amorphous indium gallium zinc oxide with an atomic ratio of In:Ga:Zn = 3:1:1, In atom (bonded to 4 O; to 5 O without the defect; 2.46 Å from the defect) at an O vacancy holding two H (charge +2; as one H on metal and a hydroxyl; the missing O was bonded to 4 In; nearest metals In at 2.1 Å, In at 2.5 Å, In at 2.6 Å, In at 3.1 Å and In at 3.7 Å) by r²SCAN (remark: not checked against measurements; a learned potential made the glass; without the cell's charged background, about 0.2 eV higher per unit of positive charge; with the core hole its sign may differ) → In 1s binding energy shift without final-state effects, relative to the In average in the defect-free film 0.48 eV, initial-state indium 1s core-electron binding energy minus that of the same atom without the defect 0.15 eV